formula & space group & system & method & remark & result \\
\hline
Sb_i in amorphous Ta₄N₅ & - & inserted into the largest voids, then relaxed, average over sites & RPBE on r2SCAN geometries & not checked against measurements; a learned potential made the glass; an estimate, as the glass settled further at some sites & formation energy in the Sb-rich limit (bulk Sb reference) 1.62 eV \\
4H polytype SiC(112̄0), adsorbed H coverage 18.6 nm⁻² on the initially clean surface & - & reaction H(g) → H(surface), 1.07 nm² surface cell & HSE06//r2SCAN+rVV10 & r2SCAN+rVV10 missed its lab check on metals; a rebuilt layer, which a real surface needn't reach & average ΔE of reaction over the coverage range from zero to the present coverage -3.28 eV \\
Si–N bond cleavage by aqueous HF₂⁻ in the silicon nitride cluster model Si(NH₂)₂(OH)-NHSiH₃ & - & associative pathway, 2 additional explicit waters, etchant concentration 1 mol/L & PBE0-D3(BJ)/SMD//B3LYP-D4 & this method missed its lab check; probably overstates the barrier, as another protonated group would leave first; ωB97M-V's Si-N barriers are far below those from measured etch rates & overall free-energy barrier ΔG‡ (25 °C, largest climb from the reactants or any earlier minimum) 73.9 kJ/mol; log10(k_Eyring/s⁻¹) per bond at 25 °C with 1 mol/L etchant -0.2 \\
I-terminated Si(100)-(2×1) (one I per dimer atom) & - & etch step (*Si)2(*SiI)SiI + HCl(g) → (*Si)2SiICl + *SiHI (HCl breaking the Si-Si dimer bond), 1.18 nm² surface cell & r2SCAN+rVV10 & includes the strain of a crowded layer & interatomic distance between the newly bonded Si and Cl atoms in the product 2.10 Å; interatomic distance between the newly bonded Si and H atoms in the product 1.53 Å \\
β-Ga2O3 & C2/m & Ca on Ga's site next to a vacancy of O, charge +3, spin 1, on the Ga site with 4 O at a mean 1.84 Å and the O site with 3 Ga at a mean 1.91 Å, about C1 symmetry, nucleus: O with 3 Ga at 1.85 to 1.98 Å, 2.59 Å from the atom with the most spin & r2SCAN on HSE06 geometries & - & ¹⁷O NQCC 3.07 MHz; N↑ − N↓ in the atom's Voronoi cell 0.139 electrons \\
diamond-cubic Ge & Fd-3m & Hg on Ge's site, at the measured lattice, charge -1, spin 1/2, about Cs symmetry, nucleus: Ge with 4 Ge at 2.44 to 2.46 Å, 6.23 Å from the atom with the most spin, mean of 2 alike & DD-PBE0 on HSE06 geometries & probably depends on the cell's size; sensitive to the k-mesh; the isotropic part lacks core polarization & isotropic ⁷³Ge hyperfine constant -4.05 MHz; anisotropic ⁷³Ge hyperfine coupling constant b (A∥ = a + 2b) -1.74 MHz \\
aqueous cleavage of the Si-O bond of Si(OH)₃-OC(O)CH₃ (a cluster model of deposited SiO₂) by HF & - & associative pathway, 3 additional explicit waters, etchant concentration 1 mol/L & LC-ωPBE-D3(BJ)/SMD//B3LYP-D4 & this method missed its lab check & relative Gibbs energy of the pre-reactive complex (25 °C, separated reactants as zero) 17.0 kJ/mol; relative Gibbs free energy of TS1 (Si-F bond forming and 2 H transfers, 25 °C, separated reactants set to zero) 41.0 kJ/mol; Gibbs energy change from the separated reactants to the first intermediate (adduct) at 25 °C 12.8 kJ/mol; ΔG of TS2 vs. separated reactants (H transfer, 25 °C) 9.4 kJ/mol; ΔG of the second intermediate vs. separated reactants (adduct, 25 °C) 8.9 kJ/mol; ΔG(separated reactants → product complex) at 25 °C -21.4 kJ/mol \\
amorphous phase of In-Ga-Zn-O with 3:1:1 cation stoichiometry & - & O atom (bonded to 3 In and 1 Ga; 3.00 Å from the defect) at an O vacancy holding one H (charge +1; as H on metal; the missing O was bonded to 3 In; nearest metals In at 2.0 Å, In at 2.1 Å, In at 2.3 Å, Zn at 2.8 Å and Ga at 3.3 Å) & DFT-r2SCAN & such values missed their lab check; a learned potential made the glass; includes a lasting rearrangement of the glass & C_Q(¹⁷O) -3.76 MHz; quadrupolar asymmetry 0.40 \\
bare wurtzite ZnO(10-10) & - & ordered monolayer of the thiol C11H24S (R-SH → RS* + H*, R = undecyl, H* on a surface anion) & rev-vdW-DF2 & not checked against measurements; a small difference, which magnifies errors & grafting energy per additional molecule between grafting densities of 2.98 and 3.98 nm⁻² (negative = favourable) -2.5 eV; grafting energy per additional molecule between grafting densities of 3.98 and 4.47 nm⁻² (negative = favourable) -1.8 eV \\
fluorine-on-oxygen substitutional defect in amorphous indium-gallium-zinc oxide (In:Ga:Zn molar ratio of 10:1:1) & - & - & DFT-HSE06 & a learned potential made the glass; not checked against measurements; a lower hop is often missed; one hop doesn't show how mobile it is; the sites that gave a value needn't be typical & σ(E_m,min) over sites, F single hop, q = +1 0.48 eV \\
gaseous SbCl3(PMe3) & - & name: trichloro(trimethylphosphine)antimony & binary-encounter-Bethe (BEB) theory on Hartree-Fock orbitals with an ωB97M-V threshold & not checked against measurements & total ionisation cross section σ_ion for 70 eV electrons 25.1 Å²; total ionisation cross section σ_ion for 100 eV electrons 23.9 Å²; total ionisation cross section σ_ion for 200 eV electrons 18.4 Å²; total ionisation cross section σ_ion for 500 eV electrons 10.5 Å²; total ionisation cross section σ_ion for 1000 eV electrons 6.29 Å² \\
rutile SnO2 & P42/mnm & Co on Sn's site, charge +1, spin 1, about C2v symmetry, nucleus: Sn with 6 O at 2.04 to 2.13 Å, 3.58 Å from the atom with the most spin, mean of 2 alike & DFT-HSE06 & the ground state is unsure; the isotropic part lacks core polarization & Fermi contact term of the ¹¹⁹Sn hyperfine interaction -7.79 MHz; axial component b of the tin-119 hyperfine tensor (A∥ = A_iso + 2b) 0.67 MHz \\